DFT results

Crystal & Symmetry & Case & Method & Result \\
\hline
Al$_{2}$Mg$_{3}$Pt$_{3}$ & P6$_{3}$/mcm & $\mathrm{Pt_{i}}$ (q = 0), 32-atom cell, chemical potentials of the pure elements & r2SCAN & defect formation enthalpy ΔH$_{f}$ 0.03 eV \\
Ag$_{2}$CuTe$_{4}$V & P$\bar{4}$2m & $\mathrm{Cd_{Cu}}$, 1 out of 4 & LDA & net spin magnetisation per cell 1 μ_B; maximum spin magnetic moment on a single atom 0.876 μ_B \\